DFT results

Compound	Space group	System	Theory	Remark	Result
stannous phosphite (SnHPO3)	Cc	holes in the valence band	r2SCAN + spin-orbit coupling	-	Seebeck coefficient (1e+18 cm⁻³ doping, 900 K) 711 uV/K; Seebeck coefficient (1e+19 cm⁻³ doping, 900 K) 512 uV/K; Seebeck coefficient (1e+20 cm⁻³ doping, 900 K) 316 uV/K; Seebeck coefficient (1e+21 cm⁻³ doping, 900 K) 133 uV/K
HoSF	P4/nmm	mobile electrons	r2SCAN + spin-orbit coupling	-	Seebeck coefficient (1e+18 cm⁻³ doping, 900 K) -528 uV/K; Seebeck coefficient (1e+19 cm⁻³ doping, 900 K) -331 uV/K; Seebeck coefficient (1e+20 cm⁻³ doping, 900 K) -150 uV/K
Bi2OS2	Cmc21	holes	r2SCAN + spin-orbit coupling	The undoped crystal's own electrons and holes change the coefficient by 10 μV/K or more up to 10¹⁸ per cm³ at 900 K, and the second set's often at heavier doping and lower temperature too. Those values hang on the gap, and on giving electrons and holes the same relaxation time. r2SCAN usually makes a gap too narrow. HSE06 gives these bands a gap of 1.29 eV	Seebeck coefficient (1e+18 cm⁻³ doping, 900 K) 602 uV/K; Seebeck coefficient (1e+19 cm⁻³ doping, 900 K) 460 uV/K; Seebeck coefficient (1e+20 cm⁻³ doping, 900 K) 268 uV/K; Seebeck coefficient (1e+21 cm⁻³ doping, 900 K) 110 uV/K
strontium zincate (SrZnO2)	P3_121	mobile electrons	HSE06 + spin-orbit coupling	-	Seebeck coefficient (1e+18 cm⁻³ doping, 900 K) -512 uV/K; Seebeck coefficient (1e+19 cm⁻³ doping, 900 K) -316 uV/K; Seebeck coefficient (1e+20 cm⁻³ doping, 900 K) -138 uV/K